[AM05] Zr3TiVAg (I4/mmm) (remark: doubtful: it includes the strain energy of another functional's geometry): excess enthalpy over a mechanical mixture of P4/mmm Zr3Ti2Ag and P4/mmm Zr3V2Ag = 19.14 meV atom⁻¹
[r²SCAN+D3(BJ)] Mg6Rh2Pd (P-3m1), Sn substituting for Mg (next to 3 Mg, 1 Pd and 3 Rh), 1 in 24: density of states N(E) averaged over approximately EF ± 0.4 eV = 0.324 states/eV per atom
[r²SCAN+rVV10] Sr2Ca3Zn2 (P-1), neutral Sr-on-Ca antisite (3-fold site), 35-atom cell: density of states N(E) averaged over approximately EF ± 0.4 eV = 1.074 states/eV per atom
[DFT-r2SCAN] trigonal Nb2W3Mo4(11-20) slab (P-3m1), 6.7 Å film: average nearest-neighbor distance ⟨dNN⟩ = 2.679 angstrom, slab thickness d between the centres of the outermost atoms = 4.553 angstrom, shortest nearest-neighbor distance = 2.627 angstrom
[DFT-HSE06] Mo3Co3Al2 (R32) (remark: doubtful: it includes the strain energy of another functional's geometry): formation energy from the elements = 0.26 eV/atom
[DFT-PBEsol] orthorhombic RaMg2S3 (Immm): volume = 23.3 Å^3/atom
[DFT-PBEsol] hexagonal Au3Ag3Ga(10-11) slab (P6_3/m), 7.6 Å film: average nearest-neighbor distance ⟨dNN⟩ = 2.686 angstrom, slab thickness d between the centres of the outermost atoms = 6.629 angstrom, shortest nearest-neighbor distance = 2.595 angstrom
[PBEsol+D3(BJ)] Zn4SnGeO8 (I-4m2), Al substituting for Zn, 1 in 8: calculated maximum bandgap in the neighbourhood of the Fermi energy = 0.678 eV, calculated energy of the lowest unoccupied state relative to the highest occupied state = 0.000 eV